DFT results

| Crystal | Symmetry | Theory | Result | experimental value |
|---|---|---|---|---|
| Pb2SnCl6 | P21/c | r²SCAN+rVV10 | volume 25.9 Å³ per atom | - |
| Hg2Mo2O7 | P-1 | r2SCAN meta-GGA | density 6.32 g/cm³; energy above competing phases 41 meV/atom; cohesive energy 4.51 eV/atom | - |
| Mn2In2O7 | Fd-3m, cubic | r2SCAN meta-GGA | hole mass in the lightest direction 3.36 mₑ; hole mass in the heaviest direction 3.36 mₑ; density-of-states mass of the holes 4.19 mₑ; holes' distance to the next band at their edge 0.00 eV; holes' least distance to the next band, among the states near their edge 0.00 eV; distance from the holes' edge to the other spin's 0.11 eV | - |
| ScCuSi | Pnma, orthorhombic | r²SCAN+rVV10 | share of sunlight that a flat surface absorbs 48 %; plasmonic quality −ε1/ε2 at 633 nm 0.00; reflectance at 633 nm 51 %; transmittance of daylight through a film 10 nm thick 25 %; contrast of the reflectance between polarisations at 633 nm 6 points; mean ε2 of the transitions between bands from 800 to 2500 nm 28.1 | - |
| Bi3O2S2Cl | I4mm | evGW0 | computed band gap 1.15 eV | - |
| Pr3Ga5O12 | Pm | r2SCAN meta-GGA | volume 11.7 Å³ per atom | - |
| RhZnAs | F-43m, cubic | r2SCAN meta-GGA | density 8.08 g/cm³; energy above competing phases 225 meV/atom; cohesive energy 3.53 eV/atom; states at Fermi level 0.65 per eV per atom | - |
| KZnHF2 | P4/mmm, tetragonal | HSE06+D3 | volume 12.4 Å³ per atom | - |
| Na2UO4 | Pbam | r2SCAN meta-GGA | density 5.97 g/cm³; energy above competing phases -28 meV/atom; cohesive energy 5.53 eV/atom | Na2UO4 (orthorhombic, Fmmm): density = 5.51 g/cm³ |
| ZrTi3H4 | Pmmm, orthorhombic | GGA-PBEsol | lowest optical vibration at Γ 93 cm⁻¹; highest vibration at Γ, without the longitudinal shift 1435 cm⁻¹; frequency of H in step with its own copies 1315 cm⁻¹ | - |
| GeBr2 | P-3m1 | r²SCAN, of the electrons alone, at long wavelengths | refractive index 2.285; birefringence 0.527 | - |
| AlVO2F4 | Pc, monoclinic | r²SCAN+rVV10 | formation energy -3.27 eV per atom | - |
| potassium iodate | Pnma, orthorhombic | r2SCAN meta-GGA | density 3.78 g/cm³; energy above competing phases 30 meV/atom; cohesive energy 3.09 eV/atom | KIO3 (triclinic, P1): density = 3.89 g/cm³ |
| Tl2GeI4 | Pbca, orthorhombic | r²SCAN+rVV10 | formation energy -0.50 eV per atom | - |
| Sc2Ir5GaSi2 | P4/mbm | r2SCAN meta-GGA | density 12.94 g/cm³; energy above competing phases 17 meV/atom; cohesive energy 6.52 eV/atom; states at Fermi level 0.28 per eV per atom | - |
| TiMo | Pm-3m | linear response in PBEsol | electron-phonon coupling λ 1.84 | - |